Computed values

r2SCAN + SOC run on rock salt TmSb, holes (remark: The undoped crystal's own electrons and holes change the coefficient by 10 μV/K or more up to 10²¹ per cm³ at 300 K, up to 10²¹ at 600 K and up to 10²¹ at 900 K, and the second set's often at heavier doping and lower temperature too. Those values, of which some even have their sign reversed, hang on the overlap, and on giving electrons and holes the same relaxation time. r2SCAN can close a real gap. In the DFT code and without spin-orbit coupling, HSE06 gives these bands no gap) finished: thermopower at 300 K for a doping level of 1e+18 cm⁻³ = -7 μV K⁻¹, thermopower at 300 K for a doping level of 1e+19 cm⁻³ = -7 μV K⁻¹, thermopower at 300 K for a doping level of 1e+20 cm⁻³ = -6 μV K⁻¹, thermopower at 300 K for a doping level of 1e+21 cm⁻³ = 2 μV K⁻¹
r2SCAN+U and HSE06 run on SrFe2O4 (P21/c, monoclinic) finished: low-frequency dielectric constant = 12.3
DFT-HSE06 run on HfTeSe4 (C2/m) finished: clamped-ion dielectric permittivity ε(∞) = 13.4, refraction index = 3.66, birefringence δ = 1.528, sub-bandgap reflectance = 0.326, αe = 30.8 Å³ per formula unit
DFT-r2SCAN run on ScGa3N4 (Cm, monoclinic) finished: clamped-ion dielectric permittivity ε(∞) = 5.77, vibrational part of the static dielectric constant = 5.23, refraction index = 2.40, birefringence δ = 0.032, sub-bandgap reflectance = 0.170, αe = 14.2 Å³ per formula unit
DFT-r2SCAN run on half-Heusler VRuSb finished: highest LO frequency of the IR-active modes = 305 cm-1
DFT-r2SCAN run on ScPtZn (Cmcm) finished: percent expansion of the a axis for 1% volume expansion = 0.19, axial strain εb (%) at a volume strain of 1% = 0.50, relative change in cell parameter c (%) for a relative volume change of 1% = 0.31
r2SCAN+rVV10 run on Cu2HgSnSe4 (Pmn21) finished: electronic density of states N(EF) with SO coupling = 0.00 per eV per atom
r2SCAN+rVV10 run on GaTeCl (Pnnm, orthorhombic) finished: dNN(Ga–Cl) = 2.19 Å, dNN(Ga–Te) = 2.63 Å
DFT-r2SCAN run on KFe2Se3 (Cmcm), at 300 K finished: force from third-order IFCs as % of that from second-order IFCs at classical thermal displacements = 22, percentage contribution of four-phonon processes to the scattering of heat-carrying phonons = 34, wave-like tunneling share of κL in percent = 19
r2SCAN+U run on CdCo(AsO4)(OH) (Pnma, orthorhombic) finished: vibrational contribution to the free energy at 50 K = 94 meV/atom, vibrational contribution to the free energy at 100 K = 92 meV/atom, vibrational contribution to the free energy at 200 K = 81 meV/atom, vibrational contribution to the free energy at 298 K = 64 meV/atom, vibrational contribution to the free energy at 600 K = -23 meV/atom, vibrational contribution to the free energy at 1000 K = -190 meV/atom
r2SCAN+U and HSE06 run on GeVO(PO4) (P-1, triclinic) finished: frequency of the strongest IR mode = 1084 cm-1, intensity of the strongest IR band = 1374 km/mol, total integrated IR intensity = 8043 km/mol, highest LO frequency of the IR-active modes = 1189 cm-1
r2SCAN + SOC run on YCuMgTe3 (P21/m, monoclinic), holes (remark: The undoped crystal's own electrons and holes change the coefficient by 10 μV/K or more up to 10¹⁸ per cm³ at 600 K and up to 10¹⁹ at 900 K, and the second set's often at heavier doping and lower temperature too. Those values hang on the gap, and on giving electrons and holes the same relaxation time. r2SCAN usually makes a gap too narrow. HSE06 gives these bands a gap of 0.88 eV) finished: thermopower at 900 K for a doping level of 1e+18 cm⁻³ = 64 μV K⁻¹, thermopower at 900 K for a doping level of 1e+19 cm⁻³ = 331 μV K⁻¹, thermopower at 900 K for a doping level of 1e+20 cm⁻³ = 200 μV K⁻¹, thermopower at 900 K for a doping level of 1e+21 cm⁻³ = 47 μV K⁻¹